First-principles data

trigonal IrNiCsCl₆ (space group P312) was studied in DFT (LDA) (remark: doubtful: it includes the strain energy of another functional's geometry), where its formation energy equals -1.06 eV/atom.
VMoPtNi (space group Pmmm) was studied in MACE-MPA-0 (machine-learned potential), where its formation energy equals -0.29 eV/atom.